| crystal | symmetry | case | theory | remark | result | observed |
|---|---|---|---|---|---|---|
| PbCd2S2Se | P3m1, #156 | - | GGA-PBEsol | - | hole effective mass m_h* harmonically averaged over directions 0.598 m_0 | - |
| Mg2TiSiO6 | R3, #146 | - | PBE+U | doubtful | hole effective mass m_h* harmonically averaged over directions 1.706 m_0 | - |
| Li2PtF6 | P42/mnm, #136 | (001) plane strained biaxially by +3%, remaining dimensions unchanged | GGA-PBE | doubtful | hole effective mass m_h* harmonically averaged over directions 7.518 m_0 | - |
| Pb2TiHfO6 | P4/mmm | at 4 GPa | GGA-PBEsol | - | hole effective mass m_h* harmonically averaged over directions 0.412 m_0 | - |
| GaAlO3 | R3, #146 | (0001) plane strained biaxially by +2.25%, remaining dimensions unchanged | GGA-PBE | doubtful | hole effective mass m_h* harmonically averaged over directions 2.397 m_0 | - |
| Al3B5N8 | Cm, #8 | +1% [100] uniaxial strain | r²SCAN | doubtful | hole effective mass m_h* harmonically averaged over directions 0.699 m_0 | - |
| Zn2HgS2Se | Cm, #8 | - | GGA-PBE | - | hole effective mass m_h* harmonically averaged over directions 0.199 m_0 | - |
| GaP | - | lattice parameters set to AlP values | GGA-PBE | - | hole effective mass m_h* harmonically averaged over directions 0.199 m_0 | unstrained GaP (F-43m): hole mass = 0.6 m_e (single value) |
| α-cristobalite-like CO2 | - | +1% [001] uniaxial strain | GGA-PBE | - | hole effective mass m_h* harmonically averaged over directions 1.481 m_0 | - |
| ZrTi3O8 | Cm, #8 | (100) plane strained biaxially by +2.4%, remaining dimensions unchanged | LDA | doubtful | hole effective mass m_h* harmonically averaged over directions 4.892 m_0 | - |
| zinc-blende SiGe | F-43m | -0.75% biaxial strain in the (001) plane | GFN1-xTB (tight binding) | doubtful: the gap is so narrow that the bands may be inverted | hole effective mass m_h* harmonically averaged over directions 0.211 m_0 | - |
| Sb4Se5S | - | sheet, +1.6% uniaxial strain in its plane, at right angles to a shortest lattice vector | GGA-PBE | - | hole effective mass m_h* harmonically averaged over directions 0.786 m_0; energy relative to the unstrained structure 0.029 meV/atom; uniaxial stress (tension positive) 0.176 N/m | - |
| Mo4S5Se3 | P3m1 | -1% biaxial strain in the (0001) plane | LDA | - | hole effective mass m_h* harmonically averaged over directions 1.075 m_0 | - |
| Ag3Cu5O4 | Cm, #8 | biaxially strained by +1.5% in the (001) plane | vdW-DF-cx | doubtful: the gap is so narrow that the bands may be inverted | hole effective mass m_h* harmonically averaged over directions 1.136 m_0 | - |
| Bi2O2S | I4/mmm, #139 | - | GGA-PBE | - | hole effective mass m_h* harmonically averaged over directions 0.660 m_0 | - |
| TlAsF6 | R-3, #148 | lattice parameters set to KAsF6 values | r²SCAN | - | hole effective mass m_h* harmonically averaged over directions 3.760 m_0 | - |
| Ba3ZrSn2O9 | P4/mmm, #123 | - | GGA-PBEsol | - | hole effective mass m_h* harmonically averaged over directions 1.383 m_0 | - |
| HfSnS3Se | P3m1, #156 | +1.2% [1-100] uniaxial strain | rev-vdW-DF2 | - | hole effective mass m_h* harmonically averaged over directions 0.319 m_0; energy relative to the unstrained structure 1.198 meV/atom; uniaxial stress (tension positive) 1.371 GPa | - |
| GeSiO4 | I-4, #82 | biaxially strained by -2.4% in the (110) plane | revTPSS | doubtful | hole effective mass m_h* harmonically averaged over directions 3.682 m_0 | - |
| ScGaAl2N4 | P-42m, #111 | sheared by +0.75% between the [001] and [100] axes | GGA-PBE | doubtful | hole effective mass m_h* harmonically averaged over directions 2.485 m_0 | - |
| BeLa2Sb2Te | P-6m2, #187 | at p = 1.5 GPa | r²SCAN | - | hole effective mass m_h* harmonically averaged over directions 0.455 m_0 | - |
| Al2B3N5 | R3m | +1.5% uniaxial strain along [0001] | GGA-PBE | - | hole effective mass m_h* harmonically averaged over directions 1.053 m_0 | - |
| Nb2O5 | P2/m, #10 | - | GGA-PBE | doubtful | hole effective mass m_h* harmonically averaged over directions 1.988 m_0 | - |
| Ba2SrSi6N2O12 | P3, #143 | at p = 12 GPa | r²SCAN | - | hole effective mass m_h* harmonically averaged over directions 2.024 m_0 | - |